Computed values

Calculations on aqueous [SbF5(H2O)] (octahedral, singlet) with ωB97M-V/SMD//B3LYP-D4 with no outer waters yield a lowest Wiberg index of any antimony–fluorine bond of 0.55, a maximum Sb–F Wiberg bond index of 0.56 and a Sb–OH2 Wiberg bond index of 0.40.
With PBEsol ΔSCF on HSE06 geometries, we obtain for a Si atom (bonded to 1 H at 1.48 Å and 3 C at 1.89 to 1.91 Å; 0.6 Å into the 4H-SiC from the interface at the Si face (0001) of 4H-SiC) in a stack of SiO2 on 4H-SiC(0001) and (000-1) (model 3) (remark: atoms' shifts narrowly missed their lab check; one small model of the interface; the frozen core made Si's shifts 12% too large in test molecules) a core-level shift (CLS) of Si 2p from its mean binding energy at interior sites of the 4H-SiC of -0.07 eV, an initial-state contribution to the Si 2p core-level shift relative to the mean line inside the 4H-SiC of -0.31 eV and a final-state part of the Si 2p CLS (vs. 4H-SiC interior mean) of 0.24 eV.
With PBEsol + dilute-defect thermodynamics, we obtain for interstitial Ir in IrAl in Pm-3m (remark: not checked against measurements; a host atom left its site as it relaxed; may not be converged with the cell's size; defects are too plentiful for the dilute model) an effective defect formation energy in the stoichiometric compound at low temperature of 8.20 eV.
Calculations on the reaction [WO2(OH)2(H2O)2] + C4H6O6 ⇌ [WO(C4H4O6)(OH)2(H2O)] + 2 H2O in aqueous solution (ligand, in any protonation state: L-tartrate) with LC-ωPBE-D3(BJ)/SMD//B3LYP-D4 with no outer waters (remark: not checked against measurements, and ωB97M-V/SMD's mean absolute error on binding constants is 8.1 log units) yield a log Keq at 25 °C of 5.4.
Calculations on the reaction ZrF2Cl2(g) + e⁻ → ZrFCl2⁻(g) + F(g) with B2GP-PLYP-D3(BJ)//ωB97X-D3(BJ) (remark: not checked against measurements; a ground state's spin is unsure) yield a thermochemical threshold at 0 K of 5.30 eV.
Calculations on the gas-phase reaction TiCl3(NH2) → TiCl2(NH2) + Cl with r²SCAN-D4//PBE0-D3(BJ) yield a reaction enthalpy for bond cleavage at 298 K of 415.0 kJ mol⁻¹.
Calculations on the elementary step cyclo[CCHCHCHCHCH]* + O* -> cyclo[CCCHCHCHCH]* + OH* on the Rh(111) surface with r²SCAN+rVV10//rev-vdW-DF2 (remark: the same calculation in rev-vdW-DF2 missed its lab check; the slab's lower magnetic state isn't used) yield an Ea relative to separately adsorbed reactants of 1.62 eV.
With r²SCAN+rVV10, we obtain for a loss peak (mostly the Si-H stretch of SiH3 bonded to O) in the infrared difference spectrum (after less before, reacting groups only, field normal to the surface, 20 cm-1 line width) of the step O-H* + O-SiH3* → (O)2SiH2* + H2 (earlier: SiH3(NiPr2) binds at O-H and loses NiPr2 as HNiPr2) on amorphous SiO2 slab bearing 4.1 OH per square nanometer of surface (supercell cross-section 1.5 nm²) (remark: not checked against measurements; one small patch, and a learned potential made the glass; the product may have lower forms) an IR band strength lost per cell, taken as that of one line with the same peak amplitude of 13 km/mol.
With DFT (r2SCAN), we obtain for a V_Ga + 3H complex near the amorphous Al2O3/amorphous InGa3Zn2O8 interface (distance from interface 1 into the amorphous InGa3Zn2O8: 2.2 Å) (remark: one site in one model; the defect moves or rebonds away from this site; not checked against measurements) a passivation reaction energy referenced to H2 molecules, with the Fermi level at mid-gap of amorphous InGa3Zn2O8 (negative = exothermic) of -5.98 eV.
With transition-state theory on rev-vdW-DF2//r²SCAN+rVV10 (no better than guessing on published processes), we obtain for the initial uptake of (cyclopentadienyl)tris(dimethylamido)hafnium with no inhibitor on clean W(110) vs. amorphous SiO2 with 4.1 OH/nm² (precursor partial pressure 10 Pa) (remark: this method missed its lab check on sticking probabilities; first steps on ideal surfaces, not a film's selectivity; one patch of a glass that a learned potential made; the slab has a lower form; this approach missed its lab check on selectivity; uptake on W(110) may be too high) an orders of magnitude by which uptake on W(110) is faster than on SiO2 at 150 °C of 0.0, an orders of magnitude by which uptake on W(110) is faster than on SiO2 at 250 °C of 0.0 and an orders of magnitude by which uptake on W(110) is faster than on SiO2 at 350 °C of 0.0.
With HSE06 on r²SCAN geometries, we obtain for an O atom (neighbours Ga at 1.87 Å (which has 4 O), Ga at 1.88 Å (3 O), In at 2.15 Å (5 O); 3.97 Å from the defect) at an O vacancy holding one H (charge 0; as H on metal; the missing O was bonded to 3 In and 1 Ga; nearest metals In at 2.1 Å, In at 2.4 Å, Ga at 2.6 Å, In at 3.0 Å and In at 3.0 Å) in amorphous In-Ga-Zn oxide (In:Ga:Zn = 4:1:1) (remark: a learned potential made the glass; this form is never the stable one in HSE06) a s-projected atomic spin population (PAW sphere) of 0.005 electrons and a p contribution to the atom's net spin in its projector augmented-wave (PAW) sphere of 0.052 electrons.
Calculations on the band of the O-H stretch of OH bonded to two Hf (one mode per cell) at the reacting site after the step OH* + CF3COOH → O2CCF3* + H2O on HfO2(-111) (monoclinic, hydroxylated, terminal OH 2.3/nm², bridging OH 2.3/nm²) (supercell cross-section 1.3 nm²) with r²SCAN+rVV10 (remark: not checked against measurements; the product may have lower forms) yield an IR intensity per cell from the dynamic dipole normal to the surface of 23 km/mol.
Calculations on the gas-phase dissociative ionization e⁻ + MoO2(OMe) → MoO2⁺ + OCH3 + 2 e⁻ with r²SCAN-D4//ωB97X-D3(BJ) (remark: not checked against measurements) yield a thermochemical threshold at 0 K of 12.99 eV.
With HSE06 ΔSCF on r²SCAN geometries, we obtain for the P_Ge-Si_Ge associate in Ge (at the measured lattice, charge +1, atom: Si with 1 P at 2.35 Å and 3 Ge at 2.42 Å, part of the defect) (remark: such values missed their lab check; one k-point can split like atoms by about 0.3 eV; the frozen core may make Si's shifts 10 to 20% too large) a Si 2p core-level binding energy shift relative to substitutional Si on the Ge site in charge state 0 of 0.69 eV.
With LAK ΔSCF on r²SCAN geometries, we obtain for a Zn atom (neighbours O at 1.91, 1.93, 2.00 and 2.06 Å; nearest metal In at 2.84 Å) in In-Ga-Zn oxide (amorphous, 10:1:1 metal atomic ratio) (defect-free quenched configuration #3) (remark: not checked against measurements; a learned potential made the glass) a ΔBE(Zn 2p) relative to the Zn mean in the defect-free film of 0.44 eV.
Calculations on the ligand transfer F* + HCOOH → HCOO* + HF, which hands HCOO to a top Al atom (originally bonded to 5 F) on surface site with coordination number 5 on α-AlF3(01-12) (1.92 nm^2 surface supercell) with transition-state theory on r²SCAN+rVV10 (remark: this method missed its lab check on barriers; a lower path may exist) yield a log10 of the rate constant (s⁻¹) from the adsorbed state at 150 °C of -7.5, a log10 of the rate constant (s⁻¹) from the adsorbed state at 250 °C of -3.7 and a log10 of the rate constant (s⁻¹) from the adsorbed state at 350 °C of -1.1.